ScPdZnIn [F-43m]
functional: r2SCAN
interband contribution to ε2 at 3 eV: 11
interband contribution to ε2 at 5 eV: 10

MgAg2Ga2 [C2/m, monoclinic]
functional: r2SCAN
interband contribution to ε2 at 0.5 eV: 100
interband contribution to ε2 at 0.75 eV: 63
interband contribution to ε2 at 1 eV: 46
interband contribution to ε2 at 1.25 eV: 37
interband contribution to ε2 at 1.5 eV: 27
interband contribution to ε2 at 2 eV: 20

Ca5Pd2Ag [I4/mcm, tetragonal]
functional: r2SCAN
interband contribution to ε2 at 3 eV: 4.6
interband contribution to ε2 at 5 eV: 3.6

SrCuGa2 [Cmcm, orthorhombic]
functional: r2SCAN
interband contribution to ε2 at 0.5 eV: 44
interband contribution to ε2 at 0.75 eV: 26
interband contribution to ε2 at 1 eV: 18
interband contribution to ε2 at 1.25 eV: 17
interband contribution to ε2 at 1.5 eV: 17
interband contribution to ε2 at 2 eV: 13

Ti2Pd9Bi [P4/mmm]
functional: r2SCAN
interband contribution to ε2 at 3 eV: 23
interband contribution to ε2 at 5 eV: 6.3

LaCoSi3 [I4mm, tetragonal]
functional: r2SCAN
interband contribution to ε2 at 0.5 eV: 40
interband contribution to ε2 at 0.75 eV: 30
interband contribution to ε2 at 1 eV: 19
interband contribution to ε2 at 1.25 eV: 34
interband contribution to ε2 at 1.5 eV: 32
interband contribution to ε2 at 2 eV: 25

YAu2Cd [Fm-3m]
functional: r2SCAN
interband contribution to ε2 at 3 eV: 6.1
interband contribution to ε2 at 5 eV: 6.3

Ca2PtSi2 [P4/mbm, tetragonal]
functional: r2SCAN
interband contribution to ε2 at 0.5 eV: 11
interband contribution to ε2 at 0.75 eV: 12
interband contribution to ε2 at 1 eV: 13
interband contribution to ε2 at 1.25 eV: 15
interband contribution to ε2 at 1.5 eV: 16
interband contribution to ε2 at 2 eV: 12

Pd6Pt2Sb [Immm]
functional: r2SCAN
interband contribution to ε2 at 0.5 eV: 109
interband contribution to ε2 at 0.75 eV: 63
interband contribution to ε2 at 1 eV: 51
interband contribution to ε2 at 1.25 eV: 39
interband contribution to ε2 at 1.5 eV: 29
interband contribution to ε2 at 2 eV: 21

WTeS [F-43m, cubic]
functional: r2SCAN
interband contribution to ε2 at 0.5 eV: 32
interband contribution to ε2 at 0.75 eV: 20
interband contribution to ε2 at 1 eV: 4.6
interband contribution to ε2 at 1.25 eV: 11
interband contribution to ε2 at 1.5 eV: 11
interband contribution to ε2 at 2 eV: 5.3

Sc4Ir2PtZn [R-3m]
functional: r2SCAN
interband contribution to ε2 at 3 eV: 7.1
interband contribution to ε2 at 5 eV: 15

IrCuZn3 [C2/m]
functional: r2SCAN
interband contribution to ε2 at 0.5 eV: 64
interband contribution to ε2 at 0.75 eV: 51
interband contribution to ε2 at 1 eV: 32
interband contribution to ε2 at 1.25 eV: 30
interband contribution to ε2 at 1.5 eV: 26
interband contribution to ε2 at 2 eV: 18

Ba2PdCuAl6 [R-3m, rhombohedral]
functional: r2SCAN
interband contribution to ε2 at 0.5 eV: 30
interband contribution to ε2 at 0.75 eV: 30
interband contribution to ε2 at 1 eV: 34
interband contribution to ε2 at 1.25 eV: 35
interband contribution to ε2 at 1.5 eV: 26
interband contribution to ε2 at 2 eV: 24

Ba2YPd4Sn3 [P-4m2]
functional: r2SCAN
interband contribution to ε2 at 3 eV: 6.9
interband contribution to ε2 at 5 eV: 6.1

Mg3RhPt2 [P4/mmm, tetragonal]
functional: r2SCAN
interband contribution to ε2 at 0.5 eV: 67
interband contribution to ε2 at 0.75 eV: 71
interband contribution to ε2 at 1 eV: 46
interband contribution to ε2 at 1.25 eV: 36
interband contribution to ε2 at 1.5 eV: 29
interband contribution to ε2 at 2 eV: 14

Ca5AuGa2 [I4/mcm, tetragonal]
functional: r2SCAN
interband contribution to ε2 at 3 eV: 2.9
interband contribution to ε2 at 5 eV: 5.8